an isolated pair of neutral Ca and Ti atoms, lowest electronic state found, relative to the separate atoms by scalar-relativistic PBE0 (remark: not checked against measurements) -> E_int at R = 0.5 Å 902.8 eV, E_int at R = 0.6 Å 534.3 eV, E_int at R = 0.7 Å 317.5 eV, E_int at R = 0.8 Å 188.8 eV, E_int at R = 0.9 Å 119.3 eV, E_int at R = 1 Å 79.42 eV
neutral Mg atom interacting with a neutral Cd atom in vacuum, lowest-lying state found, measured from the free-atom dissociation limit by scalar-relativistic PBE0 (remark: not checked against measurements) -> E_int at R = 0.5 Å 1108.0 eV, E_int at R = 0.6 Å 631.7 eV, E_int at R = 0.7 Å 386.0 eV, E_int at R = 0.8 Å 248.2 eV, E_int at R = 0.9 Å 160.9 eV, E_int at R = 1 Å 103.0 eV
neutral Sr atom interacting with a neutral Zr atom in vacuum, lowest-lying state found, measured from the free-atom dissociation limit by scalar-relativistic PBE0 (remark: not checked against measurements) -> E_int at R = 1.3 Å 60.47 eV, E_int at R = 1.4 Å 40.55 eV, E_int at R = 1.5 Å 27.21 eV, E_int at R = 1.6 Å 18.18 eV, E_int at R = 1.8 Å 7.983 eV, E_int at R = 2 Å 3.456 eV
an isolated pair of neutral Sc and Hf atoms, lowest electronic state found, relative to the separate atoms by scalar-relativistic PBE0 (remark: not checked against measurements; lacks spin-orbit coupling, which matters here) -> E_int at R = 1.6 Å 7.929 eV, E_int at R = 1.8 Å 2.073 eV, E_int at R = 2 Å -0.210 eV, E_int at R = 2.2 Å -0.881 eV
neutral K atom interacting with a neutral Br atom in vacuum, lowest-lying state found, measured from the free-atom dissociation limit by scalar-relativistic LDA (remark: not checked against measurements) -> E_int at R = 0.2 Å 12055.6 eV, E_int at R = 0.25 Å 7356.6 eV, E_int at R = 0.3 Å 4786.2 eV, E_int at R = 0.35 Å 3298.4 eV, E_int at R = 0.4 Å 2375.8 eV, E_int at R = 0.45 Å 1717.1 eV
neutral B atom interacting with a neutral I atom in vacuum, lowest-lying state found, measured from the free-atom dissociation limit by scalar-relativistic Hartree-Fock (remark: not checked against measurements; the basis may hold a barely bound electron too tightly) -> E_int at R = 0.15 Å 8760.8 eV
neutral Cr atom interacting with a neutral Xe atom in vacuum, lowest-lying state found, measured from the free-atom dissociation limit by scalar-relativistic LDA (remark: not checked against measurements) -> E_int at R = 2.2 Å 1.384 eV, E_int at R = 2.4 Å 0.467 eV, E_int at R = 2.6 Å 0.080 eV, E_int at R = 2.8 Å -0.072 eV, E_int at R = 3 Å -0.124 eV, E_int at R = 3.25 Å -0.132 eV
an isolated pair of neutral In and W atoms, lowest electronic state found, relative to the separate atoms by scalar-relativistic MP2 (remark: not checked against measurements; lacks spin-orbit coupling, which matters here; less sure, as one determinant describes the pair poorly) -> E_int at R = 1.8 Å 9.258 eV
neutral N atom interacting with a neutral Rh atom in vacuum, lowest-lying state found, measured from the free-atom dissociation limit by scalar-relativistic PBE0 (remark: not checked against measurements) -> E_int at R = 0.15 Å 10325.5 eV, E_int at R = 0.2 Å 6065.0 eV, E_int at R = 0.25 Å 3802.7 eV, E_int at R = 0.3 Å 2481.4 eV, E_int at R = 0.35 Å 1684.7 eV, E_int at R = 0.4 Å 1187.7 eV
neutral Ar atom interacting with a neutral In atom in vacuum, lowest-lying state found, measured from the free-atom dissociation limit by scalar-relativistic ωB97M-V (remark: not checked against measurements) -> E_int at R = 0.25 Å 9234.1 eV, E_int at R = 0.3 Å 6171.4 eV, E_int at R = 0.35 Å 4197.4 eV, E_int at R = 0.4 Å 2942.9 eV, E_int at R = 0.45 Å 2134.1 eV, E_int at R = 0.5 Å 1590.7 eV
neutral Zn atom interacting with a neutral Os atom in vacuum, lowest-lying state found, measured from the free-atom dissociation limit by scalar-relativistic PBE0 (remark: not checked against measurements) -> E_int at R = 0.8 Å 446.2 eV, E_int at R = 0.9 Å 267.1 eV
neutral In atom interacting with a neutral Cs atom in vacuum, lowest-lying state found, measured from the free-atom dissociation limit by scalar-relativistic MP2 (remark: not checked against measurements) -> E_int at R = 0.45 Å 4919.7 eV, E_int at R = 0.5 Å 3637.5 eV, E_int at R = 0.6 Å 2046.9 eV, E_int at R = 0.7 Å 1208.8 eV, E_int at R = 0.8 Å 768.3 eV, E_int at R = 0.9 Å 489.1 eV
neutral Xe atom interacting with a neutral Cs atom in vacuum, lowest-lying state found, measured from the free-atom dissociation limit by scalar-relativistic LDA (remark: not checked against measurements) -> E_int at R = 0.35 Å 10471.3 eV, E_int at R = 0.4 Å 7275.5 eV, E_int at R = 0.45 Å 5210.7 eV, E_int at R = 0.5 Å 3812.2 eV, E_int at R = 0.6 Å 2098.4 eV, E_int at R = 0.7 Å 1274.8 eV
neutral Sc atom interacting with a neutral Sn atom in vacuum, lowest-lying state found, measured from the free-atom dissociation limit by scalar-relativistic r2SCAN (remark: not checked against measurements) -> E_int at R = 0.6 Å 1027.7 eV, E_int at R = 0.7 Å 595.8 eV, E_int at R = 0.8 Å 366.7 eV, E_int at R = 0.9 Å 237.3 eV, E_int at R = 1 Å 159.0 eV, E_int at R = 1.1 Å 108.1 eV
neutral H atom interacting with a neutral Ne atom in vacuum, lowest-lying state found, measured from the free-atom dissociation limit by scalar-relativistic LDA (remark: not checked against measurements) -> E_int at R = 0.05 Å 2138.3 eV, E_int at R = 0.07 Å 1381.7 eV, E_int at R = 0.1 Å 842.8 eV, E_int at R = 0.125 Å 603.7 eV, E_int at R = 0.15 Å 450.0 eV, E_int at R = 0.2 Å 267.9 eV
neutral Na atom interacting with a neutral Pd atom in vacuum, lowest-lying state found, measured from the free-atom dissociation limit by scalar-relativistic PBE0 (remark: not checked against measurements) -> E_int at R = 0.2 Å 9326.2 eV, E_int at R = 0.25 Å 5727.4 eV, E_int at R = 0.3 Å 3743.0 eV, E_int at R = 0.35 Å 2587.5 eV, E_int at R = 0.4 Å 1862.3 eV, E_int at R = 0.45 Å 1352.3 eV
neutral He atom interacting with a neutral Lu atom in vacuum, lowest-lying state found, measured from the free-atom dissociation limit by scalar-relativistic CCSD(T) (remark: not checked against measurements) -> E_int at R = 0.35 Å 647.4 eV, E_int at R = 0.4 Å 456.9 eV, E_int at R = 0.45 Å 329.5 eV, E_int at R = 0.5 Å 241.5 eV, E_int at R = 0.6 Å 136.0 eV, E_int at R = 0.7 Å 81.69 eV
an isolated pair of neutral Br and La atoms, lowest electronic state found, relative to the separate atoms by scalar-relativistic MP2 (remark: not checked against measurements; less sure, as one determinant describes the pair poorly) -> E_int at R = 1.4 Å 54.20 eV
neutral Mg atom interacting with a neutral Br atom in vacuum, lowest-lying state found, measured from the free-atom dissociation limit by scalar-relativistic r2SCAN (remark: not checked against measurements) -> E_int at R = 0.2 Å 8039.5 eV, E_int at R = 0.25 Å 5047.1 eV, E_int at R = 0.3 Å 3303.1 eV, E_int at R = 0.35 Å 2242.4 eV, E_int at R = 0.4 Å 1580.4 eV, E_int at R = 0.45 Å 1154.3 eV
neutral Al atom interacting with a neutral Sn atom in vacuum, lowest-lying state found, measured from the free-atom dissociation limit by scalar-relativistic r2SCAN (remark: not checked against measurements) -> E_int at R = 0.6 Å 713.9 eV, E_int at R = 0.7 Å 443.8 eV, E_int at R = 0.8 Å 277.3 eV, E_int at R = 0.9 Å 171.3 eV, E_int at R = 1 Å 108.0 eV, E_int at R = 1.1 Å 69.77 eV
neutral P atom interacting with a neutral Fe atom in vacuum, lowest-lying state found, measured from the free-atom dissociation limit by scalar-relativistic Hartree-Fock (remark: not checked against measurements) -> E_int at R = 0.5 Å 790.9 eV, E_int at R = 0.6 Å 460.5 eV, E_int at R = 0.7 Å 277.7 eV, E_int at R = 0.8 Å 164.2 eV, E_int at R = 0.9 Å 99.80 eV, E_int at R = 1 Å 63.13 eV
neutral Cr atom interacting with a neutral Co atom in vacuum, lowest-lying state found, measured from the free-atom dissociation limit by scalar-relativistic Hartree-Fock (remark: not checked against measurements) -> E_int at R = 0.5 Å 1095.6 eV, E_int at R = 0.6 Å 555.1 eV, E_int at R = 0.7 Å 302.0 eV, E_int at R = 0.8 Å 175.8 eV, E_int at R = 0.9 Å 106.2 eV, E_int at R = 1 Å 65.80 eV
neutral Cs atom interacting with a neutral Ir atom in vacuum, lowest-lying state found, measured from the free-atom dissociation limit by scalar-relativistic r2SCAN (remark: not checked against measurements) -> E_int at R = 0.9 Å 533.0 eV, E_int at R = 1 Å 335.2 eV, E_int at R = 1.1 Å 211.3 eV
neutral V atom interacting with a neutral Br atom in vacuum, lowest-lying state found, measured from the free-atom dissociation limit by scalar-relativistic ωB97M-V (remark: not checked against measurements) -> E_int at R = 2 Å -2.516 eV